## GaZnPS in Pmm2
r2SCAN+rVV10 results
D$_{calc}$: 4.14 g/cm3
energy relative to competing phases: 87 meV per atom
cohesion energy: 3.49 eV per atom

## Al$_{3}$Hf$_{2}$C$_{4}$ in P6$_{3}$/mmc
r2SCAN results
D$_{calc}$: 7.66 g/cm3
energy relative to competing phases: -1 meV per atom
cohesion energy: 6.64 eV per atom
DOS(E$_{F}$): 0.09 per eV per atom

## LiMn2N3 in Cmc21
r2SCAN results
D$_{calc}$: 4.05 g/cm3
energy relative to competing phases: 134 meV per atom
cohesion energy: 4.16 eV per atom
DOS(E$_{F}$): 0.23 per eV per atom

## Zn$_{2}$SrSb$_{2}$ in P$\bar{3}$m1
r2SCAN+rVV10 results
D$_{calc}$: 5.73 g/cm3
energy relative to competing phases: -34 meV per atom
cohesion energy: 2.77 eV per atom
DOS(E$_{F}$): 0.01 per eV per atom

## SnBe$_{2}$SiAs$_{4}$ in I$\bar{4}$
r2SCAN+rVV10 results
D$_{calc}$: 4.73 g/cm3
energy relative to competing phases: 14 meV per atom
cohesion energy: 3.80 eV per atom

## RhRu$_{5}$ in Cm
PBEsol results
D$_{calc}$: 12.62 g/cm3
energy relative to competing phases: 6 meV per atom
DOS(E$_{F}$): 0.83 per eV per atom

## BiAgCl$_{4}$ in P2/c
r2SCAN results
D$_{calc}$: 4.60 g/cm3
energy relative to competing phases: -5 meV per atom
cohesion energy: 2.71 eV per atom

## K2TiSi3O9 in P6_3/m, #176
r2SCAN+rVV10 results
D$_{calc}$: 3.01 g/cm3
energy relative to competing phases: -18 meV per atom
cohesion energy: 6.13 eV per atom

## LaY7O12 in C2/c
r2SCAN+rVV10 results
D$_{calc}$: 5.20 g/cm3
energy relative to competing phases: 15 meV per atom
cohesion energy: 7.32 eV per atom

## PrTlTe$_{2}$ in R$\bar{3}$m
r2SCAN+rVV10 results
D$_{calc}$: 6.82 g/cm3
energy relative to competing phases: -25 meV per atom
experiment: density = 6.76 g/cm³ (α-NaFeO2 type, X-ray density)

## Sc6Bi5Te in C2/m
r2SCAN+rVV10 results
D$_{calc}$: 7.53 g/cm3
energy relative to competing phases: 5 meV per atom
cohesion energy: 4.32 eV per atom
DOS(E$_{F}$): 0.26 per eV per atom

## VScSi in Pmmn
r2SCAN+rVV10 results
D$_{calc}$: 4.18 g/cm3
energy relative to competing phases: 5 meV per atom
cohesion energy: 5.35 eV per atom
DOS(E$_{F}$): 0.51 per eV per atom

## MnMg$_{2}$F$_{6}$ in P$\bar{3}$1m
r2SCAN+rVV10 results
D$_{calc}$: 3.55 g/cm3
energy relative to competing phases: 26 meV per atom
cohesion energy: 4.90 eV per atom

## VHf$_{5}$Sr$_{24}$O$_{36}$ in P$\bar{1}$
r2SCAN0 results
D$_{calc}$: 5.96 g/cm3
energy relative to competing phases: 70 meV per atom

## Cd2BeO3 in Cmc21
r2SCAN results
D$_{calc}$: 6.47 g/cm3
energy relative to competing phases: 82 meV per atom
cohesion energy: 4.16 eV per atom

## CuGeON in Pmc2$_{1}$
r2SCAN+rVV10 results
D$_{calc}$: 5.33 g/cm3
energy relative to competing phases: 125 meV per atom
cohesion energy: 4.62 eV per atom

## TaNb6Sb in Pm-3
r2SCAN results
D$_{calc}$: 9.69 g/cm3
energy relative to competing phases: -12 meV per atom
cohesion energy: 6.31 eV per atom
DOS(E$_{F}$): 0.44 per eV per atom

## Rh2SnBi in P-6m2
r2SCAN results
D$_{calc}$: 11.07 g/cm3
energy relative to competing phases: 17 meV per atom
cohesion energy: 4.44 eV per atom
DOS(E$_{F}$): 0.45 per eV per atom

## La$_{4}$S$_{2}$Br$_{3}$ in P$\bar{3}$m1
r2SCAN+rVV10 results
D$_{calc}$: 5.51 g/cm3
energy relative to competing phases: 18 meV per atom
cohesion energy: 5.21 eV per atom
DOS(E$_{F}$): 0.52 per eV per atom

## Ba2Sr6Ni in Fm-3m
r2SCAN results
D$_{calc}$: 3.05 g/cm3
energy relative to competing phases: 29 meV per atom
cohesion energy: 2.16 eV per atom
DOS(E$_{F}$): 0.69 per eV per atom

## Sn$_{3}$Ba$_{3}$Li in C2/m
r2SCAN+rVV10 results
D$_{calc}$: 5.10 g/cm3
energy relative to competing phases: 16 meV per atom
cohesion energy: 3.44 eV per atom
DOS(E$_{F}$): 0.39 per eV per atom

## ZnNa$_{2}$Cl$_{2}$F$_{2}$ in I4/mmm
r2SCAN+rVV10 results
D$_{calc}$: 3.17 g/cm3
energy relative to competing phases: 30 meV per atom
cohesion energy: 3.52 eV per atom

## Mg$_{4}$Sb$_{2}$O$_{9}$ in P$\bar{3}$c1
r2SCAN+rVV10 results
D$_{calc}$: 5.02 g/cm3
cohesion energy: 5.00 eV per atom

## BiCs$_{3}$Se$_{3}$ in P2$_{1}$3
r2SCAN results
D$_{calc}$: 4.55 g/cm3
energy relative to competing phases: -80 meV per atom
cohesion energy: 2.85 eV per atom